Computed values

## Ti2VPt (#40)
DFT-HSE06 results
theoretical band-gap energy: 0.0 eV

## ScPb2TaO6 (#127)
DD-r2SCANH results
theoretical band-gap energy: 3.2 eV

## SnW3S7Te (#156)
HSE06+D3(BJ) results
theoretical band-gap energy: 0.4 eV

## Lu2TaNbO8 (#3), in the unit cell of Gd2TaNbO8
DFT-r2SCAN results
theoretical band-gap energy: 4.0 eV